Simulation summary

| compound | case | theory | remark | Gibbs energy change ΔG for forming the prereaction complex from the separated reactants at 25 °C [kJ mol⁻¹] | ΔG$_{TS1}$ relative to the sum of the isolated reactants (Si–O bond making, T = 25 °C) [kJ mol⁻¹] | free energy ΔG of the reaction intermediate referenced to infinitely separated reactants (adduct, 25 °C) [kJ mol⁻¹] | free energy of the second transition state (Si–O bond breaking) relative to the isolated reactants at 25 °C [kJ mol⁻¹] | ΔG$_{PC}$ relative to isolated reactants (T = 25 °C) [kJ mol⁻¹] |
|---|---|---|---|---|---|---|---|---|
| the aqueous cleavage of the Si-O bond of Si(OH)2-O in the ring Si(OH)2O(SiH2O)4 (a cluster model of SiO2) by HO2⁻ (keeping its O-O bond) | 3 further explicit waters, etchant at 1 mol/L, associative path | LC-ωPBE-D3(BJ)/SMD//B3LYP-D4 | this method missed its lab check | -18.3 | 26.1 | -3.5 | 40.7 | 3.4 |